- free-standing (110) slab of monoclinic (P21/c) ZrO2 with 12 cation layers, adsorbate-free: r2SCAN+rVV10 (remark: not checked against measurements) surface stress along the 5.29 Å cell edge (tensile positive) -2.64 N/m, diagonal component of the surface stress tensor perpendicular to the 5.29 Å lattice vector (tension taken as positive) 1.54 N/m, absolute shear surface stress along the 5.29 Å lattice vector 0.24 N/m